According to HSE06, monoclinic Sc$_5$S$_2$(001) (C2/c, no. 15) (9.3 Å thin film) has a calculated bandgap energy of 0.00 eV.
At the HSE06 level, AgInS2 (C2/m) shows a calculated bandgap energy of 1.99 eV. Experiment gives AgInS2 (chalcopyrite, I-42d) a band gap of 1.87 eV (direct).
At the r2SCAN level, hexagonal Co$_3$NiCu$_2$(11$\bar{2}$0) (P$\bar{6}$m2, no. 187) (4.9 Å thin film) shows a calculated bandgap energy of 0.00 eV.
According to HSE06, rhombohedral NiTeS$_2$(11$\bar{2}$0) (R$\bar{3}$m, no. 166) (3.4 Å thin film) has a calculated bandgap energy of 0.00 eV.
According to HSE12s, monoclinic NdSBr (P2$_1$/c, no. 14) has a calculated bandgap energy of 3.54 eV.
At the HSE06 level, a (100) slab of Fe$_3$Ir$_8$ (~8 Å slab cut parallel to {510} of the cubic parent structure, with Rh occupying the outermost Ir sites) shows a calculated bandgap energy of 0.00 eV.
At the LDA level, In2GaS4 (P21/m) shows a calculated bandgap energy of 0.00 eV.
According to r²SCAN+rVV10, orthorhombic CrRh(100) (Cmmm, no. 65) (11.4 Å thin film) has a calculated bandgap energy of 0.00 eV.
At the PBEsol level, monoclinic Sr$_4$SbBr$_5$(010) (C2/m, no. 12) (4.6 Å thin film) shows a calculated bandgap energy of 1.66 eV.
According to PBEsol, orthorhombic Rb$_2$PtTe$_2$(100) (Immm, no. 71) (6.0 Å thin film) has a calculated bandgap energy of 0.00 eV.
According to HSE06, the (100) surface of Pt4ZnAl3 (I4/mmm) (8.0 Å film) has a calculated bandgap energy of 0.00 eV.
At the HSE06 level, the (100) surface of LuCuO3 (Pnma) (12.2 Å film) shows a calculated bandgap energy of 1.75 eV.
At the r²SCAN+rVV10 level, rhombohedral Ni$_3$Ge$_2$(0001) (R$\bar{3}$m, no. 166) (12.2 Å thin film) shows a calculated bandgap energy of 0.00 eV.
According to HSE06, monoclinic ZnS (Cm, no. 8) has a calculated bandgap energy of 3.35 eV. When ZnS (β (cubic)) is measured, the band gap is 3.6 eV (direct).
At the HSE06 level, tetragonal RuNi$_2$Al$_3$ (P4/mmm, no. 123) shows a calculated bandgap energy of 0.00 eV.
At the PBEsol level, a (100) slab of EuZnSbF (thickness ≈ 8 Å, Bi substituted for the outermost Sb) shows a calculated bandgap energy of 0.00 eV.
At the HSE06 level, hexagonal Fe$_3$As(0001) (P6$_3$/mmc, no. 194) (6.3 Å thin film) shows a calculated bandgap energy of 0.00 eV.
According to r2SCAN, tetragonal Sc$_2$HfP$_2$(100) (P4/mbm, no. 127) (13.8 Å thin film) has a calculated bandgap energy of 0.00 eV.
According to HSE06, orthorhombic Ba$_2$AuAs (Immm, no. 71) has a calculated bandgap energy of 0.94 eV.
According to PBEsol, tetragonal Fe$_4$Pt$_5$Ni$_4$(101) (I4/m, no. 87) (10.3 Å thin film) has a calculated bandgap energy of 0.00 eV.
According to r2SCAN, MgScPtAu (F-43m) has a calculated bandgap energy of 0.00 eV.
According to HSE06, the (110) surface of Fr3FeF6 (Fm-3m) (13.5 Å film) has a calculated bandgap energy of 5.10 eV.
According to HSE06, cubic PdAsS(001) (P2$_1$3, no. 198) (11.8 Å thin film) has a calculated bandgap energy of 0.25 eV.
At the HSE06 level, monoclinic Sr$_2$Cu$_2$BiSb (C2/m, no. 12) shows a calculated bandgap energy of 0.40 eV.
At the HSE12s level, tetragonal Ti$_4$FePd$_3$(110) (P4/mmm, no. 123) (8.0 Å thin film) shows a calculated bandgap energy of 0.00 eV.
At the HSE06 level, Mg2Ni3As (P63/mmc) shows a calculated bandgap energy of 0.00 eV.
At the HSE06 level, monoclinic ordered Mg$_{0.4}$Zn$_{0.6}$O (C2, no. 5) shows a calculated bandgap energy of 3.42 eV. In the lab, Mg0.4Zn0.6O (alloy, wurtzite, P63mc) shows an optical gap of 4.35 eV (film, 298 K, direct-gap plot, excitonic edge, barrier layer, optical transmittance).
According to PBEsol+D3(BJ), monoclinic ordered CuAlSe$_{0.5}$Te$_{1.5}$ (Cm, no. 8) has a calculated bandgap energy of 0.21 eV.
At the HSE06 level, a (010) slab of Sc$_2$Ni$_2$Zn (~8 Å thick, indexed on the ordered crystal's axes, outermost Ni replaced by Pt) shows a calculated bandgap energy of 0.00 eV.
According to TASK, tetragonal Sr$_3$Al$_2$O$_6$ (I4/mmm, no. 139) has a calculated bandgap energy of 3.80 eV. Experimentally, Sr3Al2O6 (Pa-3) has a band gap of 6.3 eV.
At the HSE06 level, monoclinic ordered In$_{0.5}$Ga$_{0.5}$S$_{0.5}$Se$_{0.5}$(100) (P2/m, no. 10) (18.9 Å thin film) shows a calculated bandgap energy of 0.00 eV.
At the TASK level, the (110) surface of Sr2MgAu (P4/mmm) (8.1 Å film) shows a calculated bandgap energy of 0.00 eV.